monoclinic ordered TiSi<sub>0.625</sub>Ge<sub>0.375</sub> (Pm) (+3% axial strain along [010] at fixed cross-section) was studied in PBE, where its electronic density of states near the Fermi level (within about 0.4 eV) equals 0.737 states/eV per atom, its E<sub>strain</sub> equals 8.389 meV atom⁻¹ and its σ (uniaxial, tension positive) equals 5.707 GPa. TaNbTiN3 (P-6m2) (-1% uniaxial strain along [11-20]) was studied in PBEsol, where its electronic density of states near the Fermi level (within about 0.4 eV) equals 0.355 states/eV per atom. trigonal ordered PtS<sub>0.75</sub>Se<sub>1.25</sub> (P3m1) (biaxially strained by -2.4% in the (0001) plane) was studied in r2SCAN+rVV10, where its electronic density of states near the Fermi level (within about 0.4 eV) equals 0.164 states/eV per atom. Cd3MnO4 (Pm-3m) was studied in PBEsol, where its electronic density of states near the Fermi level (within about 0.4 eV) equals 0.072 states/eV per atom and its maximum local spin moment equals 4.396 μ_B.